compound & space group & system & theory & remark & result \\
\hline
gas-phase reaction Cu(Me-amd) + H2O → Cu(OH) + HMe-amd & - & Me-amd: N,N'-dimethylacetamidinato & ωB97M-V//PBE0-D3(BJ) & not checked against measurements & Gibbs free energy of reaction at 500 K and 1 bar 29 kJ/mol; Gibbs free energy of reaction at 700 K and 1 bar 24 kJ/mol \\
surface-hydroxylated α-Al2O3(0001) with bridge-bonded OH at an areal density of 15.3 nm⁻² & - & band of the bend of CH bonded to two C (mixed with the C-C stretch of CH bonded to two C; the highest in wavenumber of 9 such; one mode per cell) at the reacting site after the step O-H* + SiPh(OMe)3 → O-SiPh(OMe)2* + MeOH, computational cell 1.4 nm² in area & r²SCAN+rVV10 & the product may have lower forms & contribution of the assigned motion to the band 73 % \\
ordered Hf0.5Zr0.5O2 & Pc, #7 & scandium on the hafnium site complexed with titanium on the hafnium site, polar orthorhombic phase, Hf and Zr in alternate (001) planes, charge 0, spin 1/2, about C1 symmetry, nucleus: Zr with 7 O at 2.02 to 2.29 Å, 2.28 Å from the atom with the most spin & DD-PBE0 on HSE06 geometries & a lower, rearranged state exists & N↑ − N↓ in the atom's Voronoi cell -0.008 electrons \\
bixbyite scandia & - & aluminum on the scandium site complexed with an oxygen-site vacancy, ground-state configuration in each charge state & hybrid DFT (HSE06) & the supercell may bias an open shell's anisotropy; its two charges lie on unlike sites or axes; not checked against measurements & defect level E(+2/+1) − Ev, hydrostatic strain with ΔV/V₀ = -1.5% 3.769 eV; defect level E(+2/+1) − Ev, hydrostatic strain with ΔV/V₀ = +1.5% 3.839 eV; Ev-referenced +2/+1 charge-state transition energy at -2% biaxial strain in the (001) plane, most favourable orientation 3.670 eV; Ev-referenced +2/+1 charge-state transition energy at +2% biaxial strain in the (001) plane, most favourable orientation 3.746 eV; CTL (+2/+1) from the valence band edge at -1% strain, [110] uniaxial loading, most favourable orientation 3.804 eV; CTL (+2/+1) from the valence band edge at +1% strain, [110] uniaxial loading, most favourable orientation 3.830 eV \\
hydroxylated monoclinic HfO2(-111) surface (2.3 terminal OH/nm², 2.3 bridging OH/nm²) & - & surface Hf atom (bonded to 6 O, and to Cl of the adsorbate; 1.5 Å below the adsorbate-free surface's top heavy atom) beside intact adsorbed SiH3Cl, at a coverage of 0.76/nm² & HSE06 ΔSCF on r²SCAN+rVV10 geometries & its lab check passed, but had no case like this; partly dissociated, with a bond stretched by over 18%; its calibration, in a metal, may not carry over; at best metastable, as a reacted form is lower; less sure for a transition metal in a compound & binding energy Eb of the hafnium 4f7/2 level with respect to the vacuum level of the surface without adsorbates (calibrated to one measured line) 21.53 eV \\
hydrogen transfer from adsorbed SiH2OCH3 to the Si-terminated HfSi(210) surface (b < c < a setting) to form adsorbed SiHOCH3 & - & - & harmonic transition-state theory on RPBE//rev-vdW-DF2 & - & decadic logarithm of the forward rate coefficient in s⁻¹ at 200 °C 10.8; decadic logarithm of the forward rate coefficient in s⁻¹ at 300 °C 11.3; decadic logarithm of the forward rate coefficient in s⁻¹ at 400 °C 11.6; log10 kb (s⁻¹ per site, unit coverages) at 300 °C 11.7 \\
tetragonal STO & I4/mcm, #140 & nickel on the titanium site, total spin moment of 1 μB in the -1 charge state and 2 μB in the -2 charge state & HISS + one-dimensional multiphonon theory with HSE06 coupling & one charge is never the lowest (negative U); a lower electronic state was found; depends on the cell's size; may include a distortion of the host itself; depends on where the coupling is taken; such values missed their lab check badly, and real capture can be far faster & direct multiphonon electron capture cross-section at room temperature, charge state -1 2e-19 cm² \\
silicon carbide (SiC) & F-43m, #216 & interstitial Li at the full screw dislocation core, Burgers vector 1/2⟨110⟩, line along ⟨110⟩, core structure: glide set, reconstructed with a double period, one defect per 12.3 Å of line & HSE06 on r²SCAN geometries & the same calculation in r2SCAN missed its lab check in Si & binding energy to the dislocation in charge state +1 (positive = attractive) 0.71 eV \\
wurtzite aluminum nitride & P63mc, #186 & palladium on the aluminum site, charge -2, spin 1/2, about Cs symmetry, nucleus: Al with 4 N at 1.89 Å, 5.04 Å from the atom with the most spin & r²SCAN on HSE06 geometries & the isotropic part lacks core polarization & isotropic ²⁷Al HFCC 11.9 MHz; b(²⁷Al) = (A∥ − A_iso)/2 1.09 MHz \\
NiCl2(g) + (CH3)3CNH2(g) → Ni((CH3)3CNH)Cl(g) + HCl(g) & - & - & PBE0-D3(BJ)//ωB97X-D3(BJ) & the same calculation in ωB97M-V missed its lab check on transition metals' reaction enthalpies & enthalpy change from reactants to products at 298 K 56.0 kJ/mol \\
wurtzite zinc oxide & P63mc, #186 & lithium on the zinc site complexed with a zinc-site vacancy, charge -1, spin 1, about C1 symmetry, nucleus: Zn with 4 O at 1.93 to 2.01 Å, 3.97 Å from the atom with the most spin & DD-PBE0 on HSE06 geometries & - & quadrupole coupling constant of ⁶⁷Zn 16.3 MHz; N↑ − N↓ in the atom's Voronoi cell 0.008 electrons \\
Ir(Me-amd)(CO)2 adsorbed on Ir(111) precovered with 5.0 C2H5 per nm² & - & 1.61 nm² cell, Me-amd: N,N'-dimethylacetamidinate & rev-vdW-DF2 & - & d_C–O of the adsorbed species 1.19 angstrom \\
bare Ru(0001) slab & - & O atom (bonded to P, and to Ru of the surface) of intact adsorbed BuPO3H2, at a coverage of 0.63/nm² & r²SCAN on r²SCAN+rVV10 geometries & - & ground-state Bader charge of O -1.45 e; final-state partial charge on O from Bader analysis, including the charge of the core hole -0.87 e; extra electrons in the adsorbate's Bader volumes with the core hole relative to the ground state (overestimate of charge transfer) 0.36 \\
pristine NiSi(010) in the Pnma setting with b as the smallest lattice parameter & - & surface Si atom (bonded to 6 Ni and Si, and to Hf of the adsorbate; 1.4 Å below the adsorbate-free surface's top heavy atom) beside intact adsorbed HfI4, at a coverage of 0.89/nm² & r²SCAN ΔSCF on r²SCAN+rVV10 geometries & its lab check passed, but had no case like this; the thin slab distorts; the surface is metastable, as it has a lower form; partly dissociated, with a bond stretched by over 18%; at best metastable, as a reacted form is lower & Si 2p3/2 binding energy (referenced to the Fermi level, calibrated to one measured line) 99.56 eV; Si 2p3/2 binding energy shift relative to the substrate peak 0.00 eV; Si 2p3/2 core-level shift excluding final-state screening, relative to the same line of the substrate -0.01 eV; Si 2p3/2 core-level shift from the substrate line (final-state part only) 0.01 eV \\
amorphous SiOCN containing 11 atomic percent hydrogen (modeled as Si40O40N18C10H14) & - & reaction Si-C + HCl → Si-Cl + H-C of one molecule with one Si-C bond, for one 1.98 Å Si–C bond selected for low transition-state energy, attacked Si coordinated by 3 O and 1 C, leaving C by 2 H and 2 Si, at 101°, 102° and 140° to the breaking bond & rev-vdW-DF2 on r²SCAN+rVV10 geometries & barely checked against measurements; the glass is a bond-switching model; probably about 0.2 eV too low, to judge by coupled cluster on molecules; a higher saddle may lie on the way & barrier height from the molecule's lowest-energy configuration adjacent to the bond 0.86 eV \\
single Nb atom on free-standing ML 1H-MoTe2 with one empty Te column & - & adatom at its adsorption site, supercell with 61 sheet atoms & r²SCAN+rVV10 & - & highest occupied molecular orbital (HOMO) energy with respect to the vacuum on the atom's side of the sheet -4.57 eV; energy of the lowest unoccupied state referenced to the atom-side vacuum level -4.00 eV \\
amorphous Ga-Zn-O with Ga:Zn = 2:1 & - & O atom (bonded to 1 Ga and 2 Zn at 1.87 to 1.96 Å), sample 5, generated by quenching, no defect introduced & r²SCAN with semicore states & such values missed their lab check; a learned potential made the glass; the sign means little, as η is near 1 & oxygen-17 quadrupolar coupling C_Q 4.10 MHz \\
bare GaN(10-10) & - & Sn atom (bonded to 4 N, and to N of the surface) of intact adsorbed Sn(NMe2)4, coverage 1.01 per nm² & PBEsol ΔSCF on r²SCAN+rVV10 geometries & its lab check passed, but had no case like this; its calibration, in a metal, may not carry over & binding energy Eb of the tin 3d5/2 level with respect to the vacuum level of the surface without adsorbates (calibrated to one measured line) 491.29 eV \\
Zn_Al near the a-Al2O3/a-InGa3Zn2O8 interface & - & 0.2 Å into the amorphous Al2O3 from interface 2, at a site bonded to 4 O, Fermi level at the VBM of amorphous InGa3Zn2O8, against hcp Zn and fcc Al & HISS & one site in one model; a hybrid's energy for a metal is a doubtful reference; not checked against measurements & ΔEf, charge state +1 3.79 eV; ΔEf, charge state 0 5.96 eV; ΔEf, charge state -1 7.79 eV \\
clean Cu2O(111) & - & C atom (bonded to 3 H and N; one of 6 alike) of intact adsorbed HfCp(NMe2)3, at a coverage of 0.81/nm² & r²SCAN ΔSCF on r²SCAN+rVV10 geometries & not checked against measurements; another termination may be more stable; the surface is metastable, as it has a lower form; partly dissociated, with a bond stretched by over 18% & BE(C 1s) − BE(C 1s of C bound to 3 H and one N in gas-phase HfCp(NMe2)3) -0.52 eV; initial-state contribution to the C 1s core-level shift relative to C bonded to 3 H and N in gas-phase HfCp(NMe2)3 1.12 eV; C 1s binding energy shift due to final-state effects (reference: C attached to 3 H and one N in an isolated CpHf(NMe2)3 molecule) -1.64 eV \\
β-Si3N4 & P63/m & interstitial H next to interstitial H, net spin 1 μB at charge -1 and 0 μB at charge -2, in a metastable form at charge -1 & hybrid DFT (HSE06) & one charge is never the lowest (negative U); the pair isn't bound at some charges; such values missed their lab check & PL band width W(0 K) for electron capture by the -1 state 0.92 eV; full width at half maximum of the emission band at 0 K for hole capture at charge -2 0.55 eV \\
hexagonal lanthana & - & hafnium on the lanthanum site complexed with zirconium on the lanthanum site, charge state 0, at the O site coordinated by 4 La at 2.37–2.45 Å & DFT (r2SCAN) & such values missed their lab check & O 1s EB(defective) − EB(pristine) in the initial-state picture for an atom 4.0 Å from the defect centre 0.40 eV; O 1s EB(defective) − EB(pristine) in the initial-state picture for an atom 4.4 Å from the defect centre 0.34 eV \\
cubic ZnS (F-43m) with Br on 6.25% of the S sites (1.6×10²¹ cm⁻³) & - & periodic array of neutral dopants, at the undoped r2SCAN lattice, no spin-orbit coupling & HSE06 on r²SCAN geometries & not checked against measurements; the sampled k-points may miss some valleys & Fermi level relative to the conduction band minimum of the undoped host at the same electron concentration with a jellium background 1.279 eV \\
polar o-Hf0.5Zr0.5O2 with 6.25% of the cations replaced by Mg and 3.12% of the O sites left vacant as compensation & - & (001)-oriented film at +2% epitaxial strain, biaxial, one Hf15Zr15Mg2O62 special quasirandom structure, uniform switching in which polar layers become spacers and vice versa & r²SCAN+rVV10 & not checked against measurements & activation barrier for ferroelectric switching 34.5 meV per formula unit; ΔE(reversed − initial), same dopant site occupancy 26.1 meV per formula unit; ferroelectric polarization Ps along c, half of the total reversal 2P_s 40.2 μC/cm² \\
β-gallium(III) oxide & C2/m, #12 & iron on the gallium site complexed with an interstitial lithium atom, charge +1, spin 5/2, on the Ga site with 6 O at a mean 2.00 Å, about C1 symmetry, nucleus: Li with 4 O at 1.74 to 2.23 Å and 3 Ga at 2.31 to 2.60 Å, part of the defect, 3.68 Å from the atom with the most spin & DD-PBE0 on HSE06 geometries & - & isotropic HFCC of ⁷Li 0.88 MHz; dipolar HFCC A_dip of ⁷Li (A∥ = A_iso + 2A_dip) 0.67 MHz; ⁷Li quadrupolar coupling constant CQ -0.42 MHz; N↑ − N↓ in the atom's Voronoi cell 0.006 electrons \\
diamond-cubic Ge & Fd-3m & B on Ge's site next to a vacancy of Ge, net spin 0 μB at charge -1 and 1 μB at charge -2 & DD-r²SCAN & the spin is unsure; the pair isn't bound at some charges; depends on the cell's size; such barriers missed their lab check, and real ones can be far lower & Marcus barrier for electron capture in charge state -1 0.63 eV \\
α-quartz SiO2 & P3221 & Hf on Si's site next to interstitial Cu, charge 0, spin 1/2, about C1 symmetry, nucleus: Cu with 2 O at 2.14 to 2.17 Å and 1 Hf at 2.61 Å, part of the defect and with the most spin & hybrid DFT (HSE06) & transition-metal guests' couplings missed their lab check; this charge is never the stable one; much of the isotropic part may be the PAW potential's error; the orbital term is left out, and may be large & principal value of A(⁶³Cu) closest to zero 4246 MHz; ⁶³Cu principal hyperfine coupling constant (intermediate in magnitude) 4252 MHz; largest-magnitude principal ⁶³Cu HFCC 4329 MHz; core-polarization contribution to the isotropic hyperfine coupling constant of ⁶³Cu 29.0 MHz \\
layer of O adatoms on W(110) & - & O coverage of 5.3 atoms/nm² & RPBE on rescaled rev-vdW-DF2 geometries & the same calculation in rev-vdW-DF2 missed its lab check on pure metals & mean E_ads per O from H2O(g) with release of H2(g), negative for exothermic adsorption -1.45 eV \\
perovskite BaTiO3 with 4 La for Ba and 4 Al for Ti in 8 formula units & - & one quasi-random cell, stress-free, space group Cc, pseudocubic axes a ≤ b ≤ c & r²SCAN+rVV10 & not checked against measurements & a-axis length 3.886 angstrom; cell length b 3.886 angstrom; cell parameter along the c axis 3.894 angstrom; volume per f.u. 58.81 Å³; mean angle subtended at a shared anion by adjacent octahedral cations 175.5 ° \\
interstitial O near SiO2 on polar Al0.25Ga0.75N faces & - & 0.4 Å into the amorphous SiO2 from interface 2, the N face, (000-1), of Al0.25Ga0.75N against SiO2, bonded to 1 N + 1 Si at charge +1, bonded to 1 Al + 1 Ga + 1 Si at charge -2 & hybrid DFT (HSE06) & one site in one model & total spin magnetic moment (q = 0) 0.00 μB; nearest-neighbor distance of the O atom, to N, charge state 0 1.440 angstrom; IAO charge of the O atom, charge state 0 -0.55 e \\
amorphous In-Zn-O with In:Zn = 5:1 & - & H on metal at interstitial H (charge -1) & DFT (r2SCAN) & such values missed their lab check, which had only other elements; a learned potential made the glass; some sites aren't minima in HSE06; some sites include a lasting rearrangement of the glass; most sites probably have a lower form & mean magnitude of the ²H quadrupolar coupling constant C_Q over 30 sites 0.052 MHz; magnitude of the ²H NQCC C_Q, lowest of 30 sites 0.027 MHz; highest absolute value of C_Q(²H) across 30 sites 0.099 MHz; 1σ width of the distribution of ²H quadrupolar coupling (C_Q) magnitudes over 30 sites 0.017 MHz; mean ²H abs(C_Q), 17 sites bonded to 2 In 0.055 MHz; mean ²H abs(C_Q), 5 sites bonded to 3 In 0.048 MHz \\
zincblende indium phosphide & - & silicon on the indium site complexed with a phosphorus-site vacancy, charge 0, Cs symmetry, local vibrational mode: the 2nd highest of 6 & PBEsol at r²SCAN's lattice & - & harmonic vibrational frequency (64-site supercell, single k-point) 365 cm^-1 \\